DFT results

The band of the O-H stretch of OH bonded to two Al (3 modes per cell) at the reacting site after the step O-H* + (O)2MoF4* → (O)3MoF3* + HF (earlier: MoF6 binds at O-H and loses F as HF, then the grafted group loses F as HF to another O-H) on hydroxylated α-Al2O3(0001) surface with 15.3 bridging OH groups per nm² (1.4 nm² cell) was studied in rev-vdW-DF2 (remark: the product may have lower forms), where its mean length of the bonds involved in the stretch equals 0.972 Å.
Within r2SCAN+rVV10, the band of the antisymmetric Ga-N stretch of NH bonded to three Ga (11 modes per cell) on GaN(10-10), with one F on each top Ga and one H on each top N (1.0 nm² cell) is found to have a mean length of the bonds involved in the stretch of 1.942 Å and a Cartesian interatomic force constant along the bond of 9.1 eV/Å².
The band of the antisymmetric Mo-F stretch of F bonded to Mo (mixed with the motion of the slab's own bonds; 2 modes per cell) at the reacting site after the step N-H* + MoF6 → N-MoF5* + HF on β-phase Si3N4 (0001) surface with areal densities of 6.0 NH2/nm² and 6.0 NH/nm² (1.5 nm² cell) was studied in r2SCAN+rVV10 (remark: other bonds also changed, which the equation doesn't show; the product may have lower forms), where its mean length of the bonds involved in the stretch equals 1.897 Å and its Cartesian interatomic force constant along the bond equals 17.3 eV/Å².
The band of the Si-O stretch of OH bonded to Si (the lower in wavenumber of 2 such; one mode per cell) at the reacting site after the step O-SiMe3* + ZrCp(NMe2)3 → O-Zr(C5H5)(NMe2)2* + SiMe3(NMe2) (earlier: SiMe3(NMe2) binds at O-H and loses NMe2 as HNMe2) on α-cristobalite SiO2(101) with 4.9 single silanols per nm² (1.6 nm² cell) was studied in rev-vdW-DF2 (remark: the product may have lower forms), where its mean length of the bonds involved in the stretch equals 1.648 Å.
Within r2SCAN+rVV10, the band of the antisymmetric C-H stretch of CH3 bonded to N (the 3rd highest in wavenumber of 3 such; one mode per cell) at the reacting site after the step Ta(NMe2)5 → Ta(NMe2)4* + NMe2* on bare Ru(0001) (1.0 nm² cell) (remark: the product may have lower forms) is found to have a mean length of the bonds involved in the stretch of 1.105 Å and a Cartesian interatomic force constant along the bond of 26.3 eV/Å².
Within r2SCAN+rVV10, the band of the symmetric C-H stretch of CH2 bonded to C and Ir (one mode per cell) at the reacting site after the step Ru(EtCp)2 → C14H17Ru* + H* (Ru(EtCp)2 dissociates at a C-H bond of an ethyl's CH3) on Ir(111) with 0.25 ML of O in fcc hollows, (2×2) (1.0 nm² cell) (remark: the product may have lower forms) is found to have a mean length of the bonds involved in the stretch of 1.095 Å and a Cartesian interatomic force constant along the bond of 29.4 eV/Å².
The band of the antisymmetric C-H stretch of CH3 bonded to N (the higher in wavenumber of 2 such; 3 modes per cell) at the reacting site after the step C-H* + Hf(NMe2)4 → C-Hf(NMe2)3* + HNMe2 on diamond C(111):H surface (one H per top-layer C) (0.9 nm² cell) was studied in DFT-PBEsol (remark: the product may have lower forms), where its mean length of the bonds involved in the stretch equals 1.107 Å.
The band of the antisymmetric Zn-O stretch of O bonded to Hf and two Zn (one mode per cell) at the reacting site before the step O-HfCl3* + H2O → O-HfCl2(OH)* + HCl (earlier: HfCl4 binds at O-H and loses Cl as HCl) on amorphous InGaZnO4 with a surface OH density of 6.9 nm⁻² (1.2 nm² cell) was studied in rev-vdW-DF2 (remark: one small patch, and a learned potential made the glass; other bonds also changed, which the equation doesn't show), where its mean length of the bonds involved in the stretch equals 1.979 Å.
Within DFT-PBEsol, the band of the Hf-Cl stretch of Cl bonded to Hf (one mode per cell) at the reacting site after the step O-H* + O-HfCl3* → (O)2HfCl2* + HCl (earlier: HfCl4 binds at O-H and loses Cl as HCl) on hydroxylated hexagonal La2O3(0001), with 10.0 OH per nm² (1.2 nm² cell) (remark: one of several forms of this termination; the product may have lower forms) is found to have a mean length of the bonds involved in the stretch of 2.418 Å.
The band of the Hf-F stretch of F bonded to Hf and W (mixed with the symmetric Hf-O stretch of OH bonded to two Hf; the higher in wavenumber of 2 such; 2 modes per cell) at the reacting site after the step O-H* + WF6 → O-WF5* + HF on hydroxylated monoclinic HfO2(-111), with 2.3 terminal OH and 2.3 bridging OH per nm² (1.3 nm² cell) was studied in DFT-PBEsol (remark: other bonds also changed, which the equation doesn't show; the product may have lower forms), where its mean length of the bonds involved in the stretch equals 2.100 Å.
The band of the symmetric Hf-N stretch of N bonded to two C and Hf (mixed with the rock of CH3 bonded to N; symmetric N-C stretch of CH3 bonded to N; one mode per cell) at the reacting site after the step Hf(NMe2)4 → Hf(NMe2)3* + NMe2* on unpassivated Ge(100) reconstructed into asymmetric dimers with p(2×2) periodicity (1.3 nm² cell) was studied in r2SCAN+rVV10 (remark: the product may have lower forms), where its mean length of the bonds involved in the stretch equals 1.997 Å, its Cartesian interatomic force constant along the bond equals 20.2 eV/Å² and its participation of the named motion in the band equals 38 %.
The band of the Mo-Cl stretch of Cl bonded to Mo (one mode per cell) at the reacting site after the step MoO2Cl2 → MoO2Cl* + Cl* on Ni(111) (clean) (0.8 nm² cell) was studied in r2SCAN+rVV10 (remark: the product may have lower forms), where its mean length of the bonds involved in the stretch equals 2.269 Å and its Cartesian interatomic force constant along the bond equals 14.1 eV/Å².